Calculated properties

Yb2YSbO6 (P2_1/c)
functional: r²SCAN
plasma frequency: 0.48 eV
root-mean-square Fermi velocity: 0.93 ×10⁵ m/s
figure of merit ρ_0λ: 349 ×10⁻¹⁶ Ω m²
lowest Drude plasma frequency: 0.43 eV
maximum plasma frequency: 0.51 eV
ρλ product along the best axis: 321 ×10⁻¹⁶ Ω m²